Calculated properties

arsenic-doped 2H-WSe₂ (P63/mmc) at a doping level of 6.7×10²⁰ atoms/cm³ (2.08% Se-site substitution), bulk layered material, ordered neutral dopants, lattice constants fixed at pristine r2SCAN+rVV10 values, SOC neglected | TASK on r²SCAN+rVV10 geometries (remark: not checked against measurements) | doping-induced valence band edge shift (aligned at the host cores): 0.089 eV | Bloch spectral weight of the VB edge: 95 % | As-projected weight of the valence-band edge: 2.8 % | dopant-induced CB edge shift (host-core reference): 0.027 eV | unfolded spectral weight of the conduction band minimum: 98 % | percentage contribution of arsenic to the conduction band minimum (CBM): 0.1 %